{"compound": "luberoite (Pt5Se4)", "system": "(10-2) surface", "method": "DFT (r2SCAN)", "surface energy γ [J/m²]": 0.66}
{"compound": "Pb2HfZrO6", "space_group": "R3", "system": "(10-14) surface", "method": "DFT (r2SCAN)", "surface energy γ [J/m²]": 1.18}
{"compound": "MgZnSe2", "space_group": "P-4m2", "system": "(100) surface", "method": "r2SCAN+rVV10", "surface energy γ [J/m²]": 0.58}
{"compound": "Pd3Zn", "space_group": "I4/mmm", "system": "(213) surface", "method": "DFT (r2SCAN)", "surface energy γ [J/m²]": 1.54}
{"compound": "TaS", "space_group": "P-6m2, No. 187", "system": "(0001) surface", "method": "r2SCAN+rVV10", "surface energy γ [J/m²]": 0.89}
{"compound": "AuSrRaSi3", "space_group": "Fmmm, No. 69", "system": "(110) surface", "method": "DFT (r2SCAN)", "surface energy γ [J/m²]": 0.72}
{"compound": "InKSb4", "space_group": "Pnma, No. 62", "system": "(001) surface", "method": "r2SCAN+rVV10", "surface energy γ [J/m²]": 0.50}
{"compound": "L12 Mn3Sb", "space_group": "Pm-3m, No. 221", "system": "(111) surface", "method": "DFT (r2SCAN)", "surface energy γ [J/m²]": 0.95}
{"compound": "GeV2O6", "space_group": "P42/mnm, No. 136", "system": "(110) surface", "method": "DFT (r2SCAN)", "surface energy γ [J/m²]": 0.61}
{"compound": "OsNbTa2", "space_group": "Fm-3m, No. 225", "system": "(110) surface", "method": "DFT (r2SCAN)", "surface energy γ [J/m²]": 2.84}
{"compound": "Ag3Nd2CsTe5", "space_group": "Cmcm, No. 63", "system": "(001) surface", "method": "r2SCAN+rVV10", "surface energy γ [J/m²]": 0.42}
{"compound": "Sn3HgSbP", "space_group": "P21/m, No. 11", "system": "(10-2) surface", "method": "r2SCAN+rVV10", "surface energy γ [J/m²]": 0.47}
{"compound": "Hg2Ge2As3P", "space_group": "C2, No. 5", "system": "(10-1) surface", "method": "r2SCAN+rVV10", "surface energy γ [J/m²]": 0.71}
{"compound": "ZnLiAsO4", "space_group": "I-4, No. 82", "system": "(110) surface", "method": "r2SCAN+rVV10", "surface energy γ [J/m²]": 0.84}
{"compound": "HfGeS3", "space_group": "Pnma, No. 62", "system": "(001) surface", "method": "r2SCAN+rVV10", "surface energy γ [J/m²]": 0.18}
{"compound": "NdTlSe2", "space_group": "R-3m, No. 166", "system": "(0001) surface", "method": "DFT (r2SCAN)", "surface energy γ [J/m²]": 0.19}
{"compound": "BiTe2", "space_group": "C2/m, No. 12", "system": "(31-2) surface", "method": "r2SCAN+rVV10", "surface energy γ [J/m²]": 0.36}
{"compound": "Mo16Y15LaO48", "space_group": "Cm, No. 8", "system": "(001) surface", "method": "r2SCAN+U", "remark": "may be polar", "surface energy γ [J/m²]": 1.80}
{"compound": "Cu3Sr2O5", "space_group": "Cmmm, No. 65", "system": "(131) surface", "method": "DFT (r2SCAN)", "surface energy γ [J/m²]": 1.04}
{"compound": "Sr3Si2As4", "space_group": "C2/c, No. 15", "system": "(24-1) surface", "method": "DFT (r2SCAN)", "surface energy γ [J/m²]": 0.55}
{"compound": "IrZrHf", "space_group": "Fmmm, No. 69", "system": "(120) surface", "method": "DFT (r2SCAN)", "surface energy γ [J/m²]": 2.02}
{"compound": "Cu2YP2", "space_group": "P-3m1, No. 164", "system": "(10-12) surface", "method": "DFT (r2SCAN)", "surface energy γ [J/m²]": 0.87}
{"compound": "BeGeAsP", "space_group": "Cc, No. 9", "system": "(110) surface", "method": "r2SCAN+rVV10", "surface energy γ [J/m²]": 1.21}
{"compound": "ZrPtCu4", "space_group": "F-43m", "system": "(211) surface", "method": "r2SCAN+rVV10", "surface energy γ [J/m²]": 2.36}